Computed values

We ran r2SCAN+rVV10 on a surface Si atom (bonded to 3 Si, and to O of the adsorbate; 2.0 Å below the adsorbate-free surface's top heavy atom) beside reacted CO2 (turned into C2H3O2 (with CH3 from the slab, on Si)) on CH3-terminated Si(111) (one CH3 per surface Si atom) (coverage 0.87 per nm²) (remark: other products may be lower) and found that its minimum Si–Si bond length is 2.34 angstrom, its longest Si-Si bond distance is 2.37 angstrom and its length of the Si-O bond to the adsorbed species is 1.73 angstrom.